First-principles data

We ran Boltzmann equation in r2SCAN on O₂PbZn (Pbca, no. 61) (temperature: 300) and found that its r2SCAN BTE lattice thermal conductivity at 300 K, averaged over x, y and z is 0.90 W/mK and its average frequency-normalised phonon broadening at 300 K at the r2SCAN level is 5.9 %.

We ran r2SCAN+rVV10 on BaP₄Y₅ (P3̄m1, no. 164) and found that its magnetization M is 0.0 μB/atom.

When CuHfZr (P4/nmm, no. 129) is calculated with DFT-r2SCAN, the E_f is -0.1 eV atom⁻¹.

When NiAs-type MgTe (temperature: 300) is calculated with DFT-r2SCAN, the largest principal value of the r2SCAN BTE lattice thermal conductivity tensor at 300 K is 3.30 W/mK, the isotopically pure average lattice thermal conductivity at 300 K (r2SCAN, BTE) is 2.59 W/mK, the r2SCAN four-phonon scattering fraction for heat-carrying modes at 300 K is 9 %, the phonon mean free path at which the normalized cumulative κ_L reaches 0.5 (BTE with r2SCAN, T = 300 K) is 11.9 nm, the phononic thermal conductivity κ_ph parallel to the crystallographic a axis at 300 K from the BTE at the r2SCAN level is 2.18 W/mK and the κ_lat,b (300 K, BTE, r2SCAN) is 2.18 W/mK.